Calculated properties

W4S3Se5 [Pm], +1.6% biaxial strain in the (001) plane by rev-vdW-DF2 => volume 20 Å³/atom
ordered Ga<sub>0.25</sub>Al<sub>0.75</sub>Sb [P-43m] by GGA-PBEsol => mean electron effective mass 0.11 m_e
MgMnBr<sub>6</sub> [P312] by HSE => calculated band gap 0.6 eV
1T-PtSe2 [P-3m1], +1% uniaxial strain along [11-20], other dimensions held by MN12-L => density of states within about 0.2 eV of the Fermi level 0.061 states/eV per atom
TaAs [I4<sub>1</sub>md], -1% uniaxial strain along [100] by HISS => calculated band gap 0.0 eV
CaUSi<sub>4</sub> [I-4m2] by r²SCAN => net magnetic moment 0.4 μB/atom
TaV3O8 [R-3] by r²SCAN => formation energy -2.6 eV/atom
alpha-MoB<sub>2</sub> [P6/mmm], -0.5% uniaxial strain along [1-100] by v2-sregTM => density of states within about 0.2 eV of the Fermi level 0.497 states/eV per atom, mean Fermi velocity 6.438 10⁵ m/s